Calculated properties

Compound	Space group	Case	Functional	Result	experiment
tetragonal STl	I4/mcm, no. 140	substitutional Cd impurity at the Tl site (CdTl) (4-fold site), 1 in 16	optB88-vdW	calculated widest gap near the Fermi level 0.450 eV; calculated gap between filled and empty levels 0.000 eV	undoped STl (I4/mcm): band gap = 0.9 eV
Mg4La2PtAg	Amm2	(010) surface, 8.8 Å film	HISS	work function 3.25 eV	-
C₂S₂YZr₃	P3m1, no. 156	-	PBEsol	density of states within about 0.2 eV of the Fermi level 0.374 states/eV per atom; shear modulus (Hill average) 112.4 GPa; Young's modulus (Hill average) 273.5 GPa; elastic constant C11 290.5 GPa; elastic constant C12 85.39 GPa; elastic constant C13 96.22 GPa	-
ordered YTe₀.₅S₀.₅	P6₃/mmc, no. 194	(112̄0)-oriented surface, 4.0 Å film	r2SCAN	density of states within about 0.2 eV of the Fermi level 0.748 states/eV per atom	-